AgCoCl3 (space group Cmc21, No. 36), atomically thin sheet, 1 ML by r2SCAN+rVV10 (remark: not the ground state; doubtful: it includes the strain energy of another functional's geometry) -> ΔH_f -0.83 eV/atom
Pd2AsTe (space group P21/c, No. 14) by GGA-PBEsol -> ΔH_f -0.36 eV/atom
Sn2GeTe2Se2 (space group C2/m, No. 12) by LDA -> ΔH_f -0.18 eV/atom
ordered W0.5Mo0.5S2 (space group Pc, No. 7), atomically thin sheet, 1 ML by PET-MAD-S 1.6+D3(BJ) (machine-learned potential) -> ΔH_f -0.95 eV/atom
BaZnIn3 (space group I4mm, No. 107) by r²SCAN -> ΔH_f -0.48 eV/atom
Ba2SrIn (space group P4/mmm, No. 123) by LDA (remark: doubtful: it includes the strain energy of another functional's geometry) -> ΔH_f -0.21 eV/atom
Pb4SnTe5 (space group I4/mmm, No. 139) by r2SCAN+rVV10 -> ΔH_f -0.45 eV/atom
BaSr2ReO6 (space group I4/m) by MACE-MPA-0 (machine-learned potential) -> ΔH_f -2.45 eV/atom
Ta2W (space group Cmcm, No. 63) by HSE (remark: doubtful: it includes the strain energy of another functional's geometry) -> ΔH_f -0.08 eV/atom
La2Cu3Al (space group P63/mmc, No. 194) by PET-OMat-S (machine-learned potential) -> ΔH_f -0.26 eV/atom
Mg9Si5 (space group P63/m, No. 176) by LAK (remark: doubtful: it includes the strain energy of another functional's geometry) -> ΔH_f -0.05 eV/atom
LaScO2S (space group Cmcm) by r²SCAN -> ΔH_f -3.32 eV/atom